With DFT (r2SCAN), we obtain for Mg2LaNbO6 in C2/m an E_f of -3.07 eV per atom.

With MS1, we obtain for KAuSe2 in P4/mbm, no. 127 an E_f of -0.68 eV per atom.

Calculations on Ba4Sn3O10 in I4/mmm, no. 139 with vdW-DF-cx (remark: doubtful: it includes the strain energy of another functional's geometry) yield an E_f of -2.51 eV per atom.

Calculations on BSc3N4 in Imm2, no. 44 with GAM yield an E_f of -0.70 eV per atom.

Calculations on Zr3S4Te2 in P-3m1 with r2SCAN+rVV10 (remark: doubtful: it includes the strain energy of another functional's geometry) yield an E_f of -1.58 eV per atom.

Calculations on Fe2Co2Pd5Au3 in Cm with PET-OMat-S (machine-learned potential) yield an E_f of -0.02 eV per atom.

With DFT (r2SCAN), we obtain for NdVO3 in Pm-3m, no. 221 (remark: doubtful) an E_f of -3.20 eV per atom.

Calculations on NiAgF4 in Cmmm, no. 65 with DFT (PBEsol) yield an E_f of -1.38 eV per atom.